First-principles data

gaseous Cr(CO)4(N2), name: tetracarbonyl(dinitrogen)chromium
functional: G0W0@ωB97X-D3(BJ)//ωB97X-D3(BJ)
remark: not checked against measurements
vertical ionization energy from occupied level 1 (counted from the HOMO, degenerate levels as one): 7.7 eV
vertical ionization energy from occupied level 2 (counted from the HOMO, degenerate levels as one): 7.9 eV
vertical ionization energy from occupied level 3 (counted from the HOMO, degenerate levels as one): 14.0 eV
vertical ionization energy from occupied level 4 (counted from the HOMO, degenerate levels as one): 14.0 eV
vertical ionization energy from occupied level 5 (counted from the HOMO, degenerate levels as one): 15.1 eV
vertical ionization energy from occupied level 6 (counted from the HOMO, degenerate levels as one): 15.5 eV